Simulation summary

Q: What does HLE16 give for a substitutional zinc impurity at the silver site (Zn_Ag) in monoclinic V2AgNaO4F4 [P2/c] (sublattice concentration 1/4)?
A: The calculated largest gap near EF is 1.540 eV and the calculated occupied-unoccupied gap is 0.038 eV.

Q: What does HSE give for Hg substituting for Ga (12-fold site) in Ca3Zn2Ga9 [C2/m] (1 in 18) (remark: doubtful: it includes the strain energy of another functional's geometry)?
A: The substitutional energy is -0.1 eV.

Task: estimate the r²SCAN result for In3GaAlAsSb4 [Pm].
Answer: calculated E_gap 0.0 eV

Q: What does MS0 give for Mg substituting for Pt in Pt2B [P63/mmc] (1 in 16)?
A: The substitutional energy is -1.4 eV.